Simulation summary

[DFT-PBE] ordered Zn₀.₅Cd₀.₅Te (P4̄m2): mixing energy relative to ZnTe and CdTe in the F4̄3m structure = 11.10 meV atom⁻¹
[PET-OMAD-S (machine-learned potential)] ordered Zn₀.₇₅Cd₀.₂₅Te (P4̄3m): mixing energy relative to ZnTe and CdTe in the F4̄3m structure = 9.344 meV atom⁻¹
[PET-OMAD-S (machine-learned potential)] ZnCd3Te4 (P-43m): mixing energy relative to ZnTe and CdTe in the F4̄3m structure = 6.624 meV atom⁻¹